DFT results

DFT-LDA run on Pca2₁ HfO2, (101)-oriented film, ε = 0% (biaxial), monodomain, x1 along the long cell axis, x3 along P referenced to fluorite (remark: not checked against measurements) finished: effective thin-film piezoelectric coefficient d33,f (substrate-clamped, along the surface normal) = -2.92 pm/V
DFT (PBEsol) run on wurtzite AlN with Sc on 33.3% of the cation sites, (0001) film at +1% biaxial strain, one quasi-random Al32Sc16N48 cell, single domain (remark: not checked against measurements) finished: effective thin-film piezoelectric coefficient d33,f (substrate-clamped, along the surface normal) = 19.60 pm/V
DFT-LDA run on Pca2₁ Hf0.5Zr0.5O2, film orientation (011), biaxial strain +1%, alloy model: one Hf16Zr16O64 SQS, domain state: single, tensor axes: 1 = long axis, 3 = P direction from the fluorite reference (remark: not checked against measurements) finished: effective thin-film piezoelectric coefficient d33,f (substrate-clamped, along the surface normal) = -2.20 pm/V
DFT-LDA run on Ge-alloyed polar Pca2₁ ZrO2 with Ge on 9.38% of cation sites, fully relaxed (zero stress), one Zr29Ge3O64 SQS realization, single ferroelectric domain, Voigt axes 1 ∥ long lattice vector and 3 ∥ P counted from fluorite (remark: not checked against measurements) finished: d33,f piezo coefficient of a clamped thin film (c-axis direction) = -5.51 pm/V
DFT-LDA run on Gd-doped polar orthorhombic HfO2 (Pca2₁) with Gd on 12.5% of cation sites and charge-compensating vacancies on 3.12% of O sites, film orientation (001), biaxial strain +2%, alloy model: one Hf28Gd4O62 SQS, domain state: single, tensor axes: 1 = long axis, 3 = P direction from the fluorite reference (remark: not checked against measurements) finished: effective thin-film piezoelectric coefficient d33,f (substrate-clamped, along the surface normal) = -4.61 pm/V
DFT (PBEsol) run on wurtzite AlN with In on 8.33% of the cation sites, (0001) film at +2% biaxial strain, one quasi-random Al44In4N48 cell, single domain (remark: the same calculation in r2SCAN+rVV10 missed its lab check) finished: effective thin-film piezoelectric coefficient d33,f (substrate-clamped, along the surface normal) = 6.50 pm/V
r2SCAN meta-GGA run on Si-alloyed polar Pca2₁ HfO2 with Si on 6.25% of cation sites, film orientation (001), biaxial strain 0%, alloy model: one Hf30Si2O64 SQS, domain state: single, tensor axes: 1 = long axis, 3 = P direction from the fluorite reference (remark: not checked against measurements) finished: effective thin-film piezoelectric coefficient d33,f (substrate-clamped, along the surface normal) = -5.42 pm/V
DFT (PBEsol) run on La-doped polar orthorhombic HfO2 (Pca2₁) with La on 6.25% of cation sites and charge-compensating vacancies on 1.56% of O sites, film orientation (001), biaxial strain +1%, alloy model: one Hf30La2O63 SQS, domain state: single, tensor axes: 1 = long axis, 3 = P direction from the fluorite reference (remark: not checked against measurements) finished: effective thin-film piezoelectric coefficient d33,f (substrate-clamped, along the surface normal) = -4.93 pm/V
DFT-LDA run on wurtzite ZnO with Mg on 50% of the cation sites, (0001) film at +2% biaxial strain, one quasi-random Zn24Mg24O48 cell, single domain (remark: the same calculation in r2SCAN+rVV10 missed its lab check) finished: effective thin-film piezoelectric coefficient d33,f (substrate-clamped, along the surface normal) = 16.31 pm/V
r2SCAN+rVV10 run on Zr-substituted wurtzite AlN (cation-site fraction 6.25%) with compensating cation vacancies (cation-site fraction 2.08%), (0001) film, equibiaxial strain -2%, one SQS realization (Al44Zr3N48), single polarization domain (remark: this method missed its lab check) finished: effective thin-film piezoelectric coefficient d33,f (substrate-clamped, along the surface normal) = 5.71 pm/V
r2SCAN+rVV10 run on Gd-doped wurtzite AlN with Gd on 33.3% of cation sites, (0001) film, equibiaxial strain -1%, one SQS realization (Al32Gd16N48), single polarization domain (remark: this method missed its lab check) finished: effective thin-film piezoelectric coefficient d33,f (substrate-clamped, along the surface normal) = 6.31 pm/V
DFT-LDA run on Ca-doped wurtzite ZnO with Ca on 8.33% of cation sites, (0001) film, equibiaxial strain +3%, one SQS realization (Zn44Ca4O48), single polarization domain (remark: the same calculation in r2SCAN+rVV10 missed its lab check) finished: effective thin-film piezoelectric coefficient d33,f (substrate-clamped, along the surface normal) = 13.38 pm/V
DFT-LDA run on Sn-alloyed polar Pca2₁ Hf0.5Zr0.5O2 with Sn on 6.25% of cation sites, film orientation (001), biaxial strain +2%, alloy model: one Hf15Zr15Sn2O64 SQS, domain state: single, tensor axes: 1 = long axis, 3 = P direction from the fluorite reference (remark: not checked against measurements) finished: effective thin-film piezoelectric coefficient d33,f (substrate-clamped, along the surface normal) = -7.22 pm/V
DFT-LDA run on Ti-alloyed polar Pca2₁ Hf0.5Zr0.5O2 with Ti on 6.25% of cation sites, film orientation (001), biaxial strain -3%, alloy model: one Hf15Zr15Ti2O64 SQS, domain state: single, tensor axes: 1 = long axis, 3 = P direction from the fluorite reference (remark: not checked against measurements; functionals disagree widely) finished: effective thin-film piezoelectric coefficient d33,f (substrate-clamped, along the surface normal) = -1.41 pm/V
r2SCAN+rVV10 run on wurtzite AlN co-doped with Mg (16.7% of cation sites) and Ti (16.7% of cation sites), (0001) film, equibiaxial strain -3%, one SQS realization (Al32Mg8Ti8N48), single polarization domain (remark: this method missed its lab check) finished: effective thin-film piezoelectric coefficient d33,f (substrate-clamped, along the surface normal) = 3.15 pm/V
r2SCAN meta-GGA run on Y-doped wurtzite Al0.67Sc0.33N with Y on 8.33% of cation sites, (0001) film, equibiaxial strain 0%, one SQS realization (Al28Sc16Y4N48), single polarization domain (remark: the same calculation in r2SCAN+rVV10 missed its lab check) finished: effective thin-film piezoelectric coefficient d33,f (substrate-clamped, along the surface normal) = 12.73 pm/V
DFT-LDA run on Ce-alloyed polar Pca2₁ HfO2 with Ce on 6.25% of cation sites, film orientation (001), biaxial strain -2%, alloy model: one Hf30Ce2O64 SQS, domain state: single, tensor axes: 1 = long axis, 3 = P direction from the fluorite reference (remark: not checked against measurements) finished: effective thin-film piezoelectric coefficient d33,f (substrate-clamped, along the surface normal) = -2.40 pm/V
DFT (PBEsol) run on B-doped wurtzite Al0.67Sc0.33N with B on 16.7% of cation sites, (0001) film, equibiaxial strain +3%, one SQS realization (Al24Sc16B8N48), single polarization domain (remark: the same calculation in r2SCAN+rVV10 missed its lab check) finished: effective thin-film piezoelectric coefficient d33,f (substrate-clamped, along the surface normal) = 21.34 pm/V
r2SCAN+rVV10 run on wurtzite GaN with In on 8.33% of the cation sites, (0001) film at +1% biaxial strain, one quasi-random Ga44In4N48 cell, single domain (remark: this method missed its lab check) finished: effective thin-film piezoelectric coefficient d33,f (substrate-clamped, along the surface normal) = 2.67 pm/V
DFT (PBEsol) run on polar orthorhombic (Pca21) Hf0.5Zr0.5O2 with Y on 6.25% of the cation sites and compensating vacancies on 1.56% of the O sites, (001) film at +1% biaxial strain, one quasi-random Hf15Zr15Y2O63 cell, single domain, axis 1 the long one and 3 along the polarization as counted from fluorite (remark: not checked against measurements) finished: effective thin-film piezoelectric coefficient d33,f (substrate-clamped, along the surface normal) = -4.58 pm/V
DFT (PBEsol) run on Sr-doped polar orthorhombic ZrO2 (Pca2₁) with Sr on 3.12% of cation sites and charge-compensating vacancies on 1.56% of O sites, film orientation (111), biaxial strain -3%, alloy model: one Zr31SrO63 SQS, domain state: single, tensor axes: 1 = long axis, 3 = P direction from the fluorite reference (remark: not checked against measurements) finished: effective thin-film piezoelectric coefficient d33,f (substrate-clamped, along the surface normal) = -6.79 pm/V
r2SCAN+rVV10 run on Gd-doped polar orthorhombic HfO2 (Pca2₁) with Gd on 6.25% of cation sites and charge-compensating vacancies on 1.56% of O sites, film orientation (001), biaxial strain +3%, alloy model: one Hf30Gd2O63 SQS, domain state: single, tensor axes: 1 = long axis, 3 = P direction from the fluorite reference (remark: not checked against measurements) finished: effective thin-film piezoelectric coefficient d33,f (substrate-clamped, along the surface normal) = -9.15 pm/V
r2SCAN+rVV10 run on wurtzite AlN with Y on 8.33% of the cation sites, (0001) film at +1% biaxial strain, one quasi-random Al44Y4N48 cell, single domain (remark: this method missed its lab check) finished: effective thin-film piezoelectric coefficient d33,f (substrate-clamped, along the surface normal) = 6.21 pm/V
r2SCAN+rVV10 run on polar orthorhombic (Pca21) Hf0.75Zr0.25O2 with Al on 12.5% of the cation sites and compensating vacancies on 3.12% of the O sites, stress-free, one quasi-random Hf21Zr7Al4O62 cell, single domain, axis 1 the long one and 3 along the polarization as counted from fluorite (remark: not checked against measurements) finished: d33,f piezo coefficient of a clamped thin film (c-axis direction) = -6.86 pm/V
r2SCAN meta-GGA run on Mg-doped wurtzite ZnO with Mg on 66.7% of cation sites, (0001) film, equibiaxial strain 0%, one SQS realization (Mg32Zn16O48), single polarization domain (remark: the same calculation in r2SCAN+rVV10 missed its lab check) finished: effective thin-film piezoelectric coefficient d33,f (substrate-clamped, along the surface normal) = 9.56 pm/V
r2SCAN meta-GGA run on Sc-doped wurtzite GaN with Sc on 33.3% of cation sites, (0001) film, equibiaxial strain +2%, one SQS realization (Ga32Sc16N48), single polarization domain (remark: the same calculation in r2SCAN+rVV10 missed its lab check) finished: effective thin-film piezoelectric coefficient d33,f (substrate-clamped, along the surface normal) = 12.20 pm/V
r2SCAN+rVV10 run on wurtzite ZnO with Mg on 33.3% of the cation sites, (0001) film at -1% biaxial strain, one quasi-random Zn32Mg16O48 cell, single domain (remark: this method missed its lab check) finished: effective thin-film piezoelectric coefficient d33,f (substrate-clamped, along the surface normal) = 5.84 pm/V
r2SCAN+rVV10 run on Si-alloyed polar Pca2₁ ZrO2 with Si on 6.25% of cation sites, film orientation (111), biaxial strain 0%, alloy model: one Zr30Si2O64 SQS, domain state: single, tensor axes: 1 = long axis, 3 = P direction from the fluorite reference (remark: not checked against measurements) finished: effective thin-film piezoelectric coefficient d33,f (substrate-clamped, along the surface normal) = -3.13 pm/V
DFT (PBEsol) run on Sc-doped polar orthorhombic HfO2 (Pca2₁) with Sc on 12.5% of cation sites and charge-compensating vacancies on 3.12% of O sites, film orientation (111), biaxial strain +2%, alloy model: one Hf28Sc4O62 SQS, domain state: single, tensor axes: 1 = long axis, 3 = P direction from the fluorite reference (remark: not checked against measurements) finished: effective thin-film piezoelectric coefficient d33,f (substrate-clamped, along the surface normal) = 0.52 pm/V
DFT (PBEsol) run on Ti-alloyed polar Pca2₁ ZrO2 with Ti on 12.5% of cation sites, film orientation (001), biaxial strain -2%, alloy model: one Zr28Ti4O64 SQS, domain state: single, tensor axes: 1 = long axis, 3 = P direction from the fluorite reference (remark: not checked against measurements) finished: effective thin-film piezoelectric coefficient d33,f (substrate-clamped, along the surface normal) = -2.54 pm/V
DFT-LDA run on Er-doped polar orthorhombic ZrO2 (Pca2₁) with Er on 6.25% of cation sites and charge-compensating vacancies on 1.56% of O sites, film orientation (001), biaxial strain 0%, alloy model: one Zr30Er2O63 SQS, domain state: single, tensor axes: 1 = long axis, 3 = P direction from the fluorite reference (remark: not checked against measurements) finished: effective thin-film piezoelectric coefficient d33,f (substrate-clamped, along the surface normal) = -4.32 pm/V
DFT (PBEsol) run on Sr-doped polar orthorhombic HfO2 (Pca2₁) with Sr on 3.12% of cation sites and charge-compensating vacancies on 1.56% of O sites, film orientation (001), biaxial strain -2%, alloy model: one Hf31SrO63 SQS, domain state: single, tensor axes: 1 = long axis, 3 = P direction from the fluorite reference (remark: not checked against measurements) finished: effective thin-film piezoelectric coefficient d33,f (substrate-clamped, along the surface normal) = -2.01 pm/V